Crystal; Space group; Theory; Result
Cu2ZnSiSe2S2; Fmm2; DFT-r2SCAN; "rms atomic displacement of copper per Cartesian direction at 298 K 0.121 Å; rms atomic displacement of zinc per Cartesian direction at 298 K 0.109 Å; rms atomic displacement of silicon per Cartesian direction at 298 K 0.084 Å; rms atomic displacement of selenium per Cartesian direction at 298 K 0.091 Å; rms atomic displacement of sulfur per Cartesian direction at 298 K 0.090 Å"
Sc4Ru3Ir; I4/mmm; DFT-r2SCAN; "electric field gradient Vzz at Ir 1.95 ×10²¹ V/m²; quadrupole asymmetry parameter for iridium 0.00"